Simulation summary

Compound, Space group, Case, Theory, Remark, Result
tetragonal AgCuIn2Te4, I-4, at a pressure of 4 GPa, DFT (PBEsol), -, volume 29.1 Å³/atom
tetragonal YTa2Rh3, P4/mmm, -, hybrid DFT (HSE06), -, calculated band-gap energy 0.00 eV
hexagonal HfPd2Si, P6_3/mmc, -, DFT (r2SCAN), -, room-temperature resistivity 39.4 μΩ-cm
orthorhombic TaTiN2, Pmn2_1, -, PET-MAD-S 1.6 (machine-learned potential), without LO-TO splitting, highest-frequency Γ mode without LO–TO splitting 657 cm^-1
ε-indium sulfide, -, applied [0001]–[1-100] shear of +4.5%, hybrid DFT (HSE06), -, average nearest-neighbor distance 2.549 Å; minimum first-shell distance around S 2.541 Å; distance from S to its farthest first-shell neighbor 2.764 Å
tetragonal Na2InGaTe4, I-4, -, WC, -, volume 35.7 Å³/atom
orthorhombic In3Al2NP4, Imm2, -, rMS-RPBEl, -, me* 0.13 mₑ
ZrTaSi2, P21/m, -, DFT (PBEsol), -, bulk elastic modulus 180 GPa